Calculated properties

At the DFT-PBEsol level, orthorhombic WCo (space group Pmma, orthorhombic) shows a calculated band-gap energy of 0.00 eV. At the DFT-HSE06 level, hexagonal ZrTiTe₂ (space group P-6m2, hexagonal) (periodic 4/4 multilayer) shows a calculated band-gap energy of 0.00 eV. At the DFT-HSE06 level, CaMnO2 (space group P4/mmm) (1 + 1 superlattice) (remark: not the ground state) shows a calculated band-gap energy of 2.06 eV. According to optB88-vdW, cubic Cu₃AsS₄ (space group P-43m, cubic) has a calculated band-gap energy of 0.00 eV. As measured, Cu3AsS4 (phase not stated) has a band gap of 1.24 eV (298 K). At the MS-PBEl level, orthorhombic Ba₂Sr₃Pd (space group Immm, orthorhombic) shows a calculated band-gap energy of 0.00 eV. At the HSEsol level, tetragonal Hf₂Fe₂Ir₂AlGa (space group P-4m2, tetragonal) (periodic 1/1 multilayer) shows a calculated band-gap energy of 1.23 eV. According to r2SCAN-L, orthorhombic Zr₂Al (space group Cmcm, orthorhombic) has a calculated band-gap energy of 0.00 eV. In experiments on Zr2Al (phase not stated), the band gap is 0 eV (metallic, no gap). According to DFT-HSE06, MoPt3 (space group Pm-3m) has a calculated band-gap energy of 0.00 eV.